First-principles data

DFT (r2SCAN) gives a hafnium-for-zirconium substitution in PbZr2O2 (space group I4/mmm) (10% Hf-doped) a lattice parameter a of 3.689 angstrom, a c of 11.96 angstrom, an average distance from the dopant site to its 4 nearest neighbors of 2.118 angstrom and a per-atom volume change ΔV/V_0 of -0.188 %.
DFT (r2SCAN) predicts that RhIr3La2Si4 (space group C222) has a lattice parameter a of 5.827 angstrom, a lattice parameter b of 5.829 angstrom and a c of 10.40 angstrom.
DFT (r2SCAN) gives Si substituting for Sb (site 3 of 3) in In6AsSb5 (space group P-1) (1 in 10) a lattice parameter a of 4.208 angstrom, a lattice parameter b of 7.350 angstrom, a c of 11.20 angstrom, an average distance from the dopant site to its 6 nearest neighbors of 2.840 angstrom and a per-atom volume change ΔV/V_0 of -2.022 %.
DFT (r2SCAN) gives a gallium-for-silicon substitution (6-fold site) in Au3SrSi2 (space group P-1) (substitution level 1/8) a lattice parameter a of 4.338 angstrom, a lattice parameter b of 7.632 angstrom, a c of 8.309 angstrom, an average distance from the dopant site to its 6 nearest neighbors of 2.701 angstrom and a per-atom volume change ΔV/V_0 of 0.624 %.
DFT (r2SCAN) predicts that a manganese-for-tantalum substitution in TaLaBa2O6 (space group R-3) (substitution level 1/4) has a lattice parameter a of 6.104 angstrom, a c of 14.82 angstrom, an average distance from the dopant site to its 6 nearest neighbors of 1.924 angstrom and a per-atom volume change ΔV/V_0 of -1.588 %.
DFT (r2SCAN) predicts that Ge substituting for Pd in VPd3 (space group Pm-3m) (1 in 24) has a lattice parameter a of 3.884 angstrom, an average distance from the dopant site to its 12 nearest neighbors of 2.745 angstrom and a per-atom volume change ΔV/V_0 of 0.180 %.
rVV10 predicts that VMo3Se7Te (space group P3m1) has a lattice parameter a of 3.392 angstrom and a c of 26.29 angstrom.
DFT (r2SCAN) gives Pd substituting for Ru in CeRuSi3 (space group I4mm) (1 in 5) a lattice parameter a of 4.190 angstrom, a c of 9.901 angstrom, an average distance from the dopant site to its 5 nearest neighbors of 2.403 angstrom and a per-atom volume change ΔV/V_0 of 0.317 %.
DFT (r2SCAN) predicts that a lutetium-for-scandium substitution in rock-salt scandium monoselenide (substitution level 1/16) has a lattice parameter a of 5.473 angstrom, an average distance from the dopant site to its 6 nearest neighbors of 2.762 angstrom and a per-atom volume change ΔV/V_0 of 0.634 %.
hybrid DFT (HSE06) predicts that Sr4BiBr5 (space group C2/m) has a lattice parameter a of 19.72 angstrom, a lattice parameter b of 4.675 angstrom, a c of 9.092 angstrom, a density ρ of 3.980 g/cm³, a mean nearest-neighbour distance of 3.135 angstrom and a β angle of the conventional unit cell of 107.3 deg.
DFT (r2SCAN) gives Li2ZnSi (space group P-3m1) a lattice parameter a of 4.184 angstrom and a c of 8.233 angstrom.
DFT (r2SCAN) gives Hf substituting for Zr in Sc2ZrAl6 (space group P6/mmm) (1 in 6) a lattice parameter a of 7.692 angstrom, a c of 3.174 angstrom, an average distance from the dopant site to its 14 nearest neighbors of 3.025 angstrom and a per-atom volume change ΔV/V_0 of -0.192 %.
hybrid DFT (HSE06) predicts that In2Ag2STe3 (space group C2) has a lattice parameter a of 13.84 angstrom, a lattice parameter b of 6.417 angstrom, a c of 6.339 angstrom, a density ρ of 5.653 g/cm³, a mean nearest-neighbour distance of 2.637 angstrom and a β angle of the conventional unit cell of 116.1 deg.
DFT (r2SCAN) predicts that defect stannite zinc gallium selenide has a lattice parameter a of 5.462 angstrom and a c of 11.28 angstrom.
DFT (r2SCAN) predicts that Cr substituting for Mn in MnPtPd2 (space group P4/mmm) (1 in 8) has a lattice parameter a of 3.903 angstrom, a c of 3.900 angstrom, an average distance from the dopant site to its 12 nearest neighbors of 2.755 angstrom and a per-atom volume change ΔV/V_0 of -0.057 %.
DFT (r2SCAN) gives a tantalum-for-tellurium substitution in α-tellurium dioxide (space group P41212) (substitution level 1/8) (remark: doubtful) a lattice parameter a of 5.105 angstrom and a per-atom volume change ΔV/V_0 of 2.318 %.
DFT (r2SCAN) gives a sheet of YHSe2 a lattice parameter a of 4.176 angstrom, a lattice parameter b of 5.635 angstrom and a thickness between the outermost atoms of 6.718 angstrom.
DFT (r2SCAN) predicts that AgAuBaGe2 (space group I-4m2) has a lattice parameter a of 4.628 angstrom and a c of 10.66 angstrom.
hybrid DFT (HSE06) gives B substituting for C in BaCN2 (space group R-3c) (1 in 12) a lattice parameter a of 15.13 angstrom, a c of 7.427 angstrom, an average distance from the dopant site to its 2 nearest neighbors of 1.327 angstrom and a per-atom volume change ΔV/V_0 of 0.408 %.
DFT (r2SCAN) gives Fe3RuSr4O12 (space group P4/mmm) a lattice parameter a of 5.490 angstrom and a c of 7.747 angstrom.
DFT (r2SCAN) predicts that an indium-for-silicon substitution (next to 4 Mo, 6 Si and 2 W) in MoTiW2Si4 (space group Pmm2) (substitution level 1/16) has a lattice parameter a of 3.142 angstrom, a lattice parameter b of 7.540 angstrom, an average distance from the dopant site to its 12 nearest neighbors of 2.877 angstrom and a per-atom volume change ΔV/V_0 of 0.890 %.
DFT (r2SCAN) gives Al3Ti4 (space group Cmmm) a lattice parameter a of 5.149 angstrom, a lattice parameter b of 8.912 angstrom and a c of 4.933 angstrom.
DFT (r2SCAN) gives a magnesium-for-vanadium substitution in VTiO3 (space group R3c) (substitution level 1/8) a lattice parameter a of 5.041 angstrom, a c of 13.99 angstrom, an average distance from the dopant site to its 6 nearest neighbors of 2.071 angstrom and a per-atom volume change ΔV/V_0 of -0.103 %.
DFT (r2SCAN) predicts that MgPb4S4Se (space group Imm2) has a lattice parameter a of 4.091 angstrom, a lattice parameter b of 5.950 angstrom, a c of 21.01 angstrom, a density ρ of 6.884 g/cm³, a mean nearest-neighbour distance of 2.826 angstrom and a shortest interatomic contact of 2.637 angstrom.
DFT (PBEsol) gives a nickel-for-chromium substitution in Pt5Cr (space group Amm2) (substitution level 1/6) a lattice parameter a of 4.540 angstrom, a lattice parameter b of 8.186 angstrom, a c of 4.724 angstrom, an average distance from the dopant site to its 12 nearest neighbors of 2.745 angstrom and a per-atom volume change ΔV/V_0 of -0.293 %.
hybrid DFT (HSE06) predicts that a lutetium-for-scandium substitution in 2H-CuScO2 (space group P63/mmc) (12.5% Lu-doped) has a lattice parameter a of 3.251 angstrom, a c of 11.37 angstrom, an average distance from the dopant site to its 6 nearest neighbors of 2.201 angstrom and a per-atom volume change ΔV/V_0 of 1.813 %.
DFT (r2SCAN) predicts that a tantalum-for-titanium substitution in PdCo2Ti8Sb4 (space group C2) (substitution level 1/16) has a lattice parameter a of 11.47 angstrom, a lattice parameter b of 10.35 angstrom, a c of 4.921 angstrom, an average distance from the dopant site to its 2 nearest neighbors of 2.579 angstrom and a per-atom volume change ΔV/V_0 of 0.138 %.
DFT (r2SCAN) predicts that a zinc-for-platinum substitution (next to 6 Te) in Pt2Te3 (space group C2/m) (substitution level 1/12) has a lattice parameter a of 6.969 angstrom, a lattice parameter b of 4.023 angstrom, a c of 17.97 angstrom, an average distance from the dopant site to its 6 nearest neighbors of 2.792 angstrom and a per-atom volume change ΔV/V_0 of 0.483 %.
DFT (r2SCAN) predicts that CrAgRb2Cl6 (space group Fm-3m) has a lattice parameter a of 10.10 angstrom.
DFT (r2SCAN) gives AuPdPtMg (space group Pmmm) a lattice parameter a of 3.904 angstrom, a lattice parameter b of 4.008 angstrom and a c of 4.035 angstrom.
DFT (r2SCAN) predicts that SnGe4Si7 (space group Cm) has a lattice parameter a of 14.72 angstrom, a lattice parameter b of 3.942 angstrom and a c of 9.459 angstrom.
DFT (r2SCAN) predicts that Sc4AsSb3 (space group Cmmm) has a lattice parameter a of 8.202 angstrom, a lattice parameter b of 11.57 angstrom and a c of 4.076 angstrom.